Simulation summary

Within HSE06, a (11-20) slab of LaBaTe2 (R-3m, #166) (9.3 Å film) is found to have a DOS near E_F (about ±0.2 eV) of 0.434 states/eV per atom.
Within BEEF-vdW, a (0 1 0) slab of Ga2In2La3 (C2/m, #12) (10.4 Å film) is found to have a DOS near E_F (about ±0.2 eV) of 1.029 states/eV per atom.
Within AM05, a (0 0 1) slab of In2PtCa8 (C2/m, #12) (6.7 Å film) is found to have a DOS near E_F (about ±0.2 eV) of 1.009 states/eV per atom.
Within HSE06, a (1 0 0) slab of GaNiLa2Si2 (Imm2, #44) (8.3 Å film) is found to have a DOS near E_F (about ±0.2 eV) of 0.408 states/eV per atom.
RhIr2Fe (I-4m2, #119) was studied in r²SCAN, where its DOS near E_F (about ±0.2 eV) equals 0.712 states/eV per atom, its Fermi velocity averaged over the Fermi surface equals 3.972 10⁵ m/s, its spin polarization around the Fermi energy equals 5.57 % and its maximum local spin moment equals 3.225 Bohr magnetons.
Within HSE06, a (1 1 0) slab of MoTa (I4/mmm, #139) (11.2 Å film) is found to have a DOS near E_F (about ±0.2 eV) of 0.786 states/eV per atom.
Within HSE06, a (1 1 0) slab of AlAgZr (Cmcm, #63) (9.1 Å film) is found to have a DOS near E_F (about ±0.2 eV) of 0.554 states/eV per atom.
The (101) surface of TaNb2Si2 (P4/mbm) (12.3 Å film) was studied in HSE06, where its DOS near E_F (about ±0.2 eV) equals 0.442 states/eV per atom.
Within HSE06, a (0 0 1) slab of Nb5Se4 (I4/m, #87) (5.1 Å film) (remark: doubtful) is found to have a DOS near E_F (about ±0.2 eV) of 0.414 states/eV per atom.
Within SG4, a (0 1 0) slab of GaRhLa2 (P21/m, #11) (7.8 Å film) is found to have a DOS near E_F (about ±0.2 eV) of 0.971 states/eV per atom.
Within r²SCAN+rVV10, a (10-10) slab of Al3Ga2PdMg3 (P-62m, #189) (17.8 Å film) is found to have a DOS near E_F (about ±0.2 eV) of 0.350 states/eV per atom.
The (010) surface of Sc3GeTe2 (Fddd) (8.5 Å film) was studied in HISS, where its DOS near E_F (about ±0.2 eV) equals 0.307 states/eV per atom.
Within HSE06, a (1 1 0) slab of CuFeHf2 (P4/mmm, #123) (4.4 Å film) is found to have a DOS near E_F (about ±0.2 eV) of 0.510 states/eV per atom, a spin polarization around the Fermi energy of -2.99 % and a maximum local spin moment of 2.164 Bohr magnetons.
Within r²SCAN, the (11-20) surface of Au2SnSb (R-3m) (8.1 Å film) is found to have a DOS near E_F (about ±0.2 eV) of 0.487 states/eV per atom.
Within PBEsol, a (1 1 0) slab of AlRh2Nb (P4/mmm, #123) (8.1 Å film) is found to have a DOS near E_F (about ±0.2 eV) of 0.824 states/eV per atom.
A (10-11) film of Ni2PtCo2 (about 9 Å thick (on the ordered crystal's own axes), with Mn for the outermost Co) was studied in HSE06, where its DOS near E_F (about ±0.2 eV) equals 0.314 states/eV per atom, its spin polarization around the Fermi energy equals -8.51 % and its maximum local spin moment equals 4.208 Bohr magnetons.